First-principles data

DFT-LDA run on Rb2NaLiSe2 (space group P-4m2) finished: volume = 27 Å³ per atom
DFT (PBEsol) run on trigonal NbMoSi2 (space group P3m1) finished: volume = 15 Å³ per atom
DFT (PBEsol) run on monoclinic In2Al2N3Sb (space group Cm) finished: volume = 17 Å³ per atom
rVV10 run on trigonal Hf2TaS2Se4 (space group P3m1) finished: volume = 24 Å³ per atom
optB88-vdW run on cubic IrPdCuGa (space group F-43m), at a pressure of 2.5 GPa finished: volume = 14 Å³ per atom
DFT-LDA run on rhombohedral ordered Mg0.4Hg0.2Zn0.4Te (space group R3m) finished: volume = 31 Å³ per atom
DFT (r2SCAN) run on tetragonal Sr2GeO4 (space group I4/mmm), +0.5% biaxial strain parallel to (001) finished: volume = 13 Å³ per atom
hybrid DFT (HSE06) run on monoclinic CaNa2SiSTe3 (space group Cm) finished: volume = 29 Å³ per atom
rVV10 run on monoclinic MgMoSe4 (space group C2/c), +1.5% biaxial strain parallel to (010) finished: volume = 25 Å³ per atom
PET-MAD-S 1.6+D3(BJ) (machine-learned potential) run on monoclinic ordered Ga0.5Al0.5As (space group P21/m) finished: volume = 23 Å³ per atom
sX-LDA run on tetragonal ordered Sn0.5Ge0.5S2 (space group I-4), +4.5% biaxial strain parallel to (100) finished: volume = 26 Å³ per atom
r2SCAN-L run on orthorhombic Al3NPAs (space group Imm2), at a pressure of 7.5 GPa finished: volume = 16 Å³ per atom